DFT results

Pt2Pd3Ge2Si3 (#156)
functional: DFT (r2SCAN)
lattice constant a: 3.694 Å
lattice constant c: 14.29 Å
density: 9.234 g/cm³
mean distance to the nearest neighbour: 2.460 Å
shortest distance from Si to its first shell of neighbours: 2.311 Å
longest distance from Si to its first shell of neighbours: 2.803 Å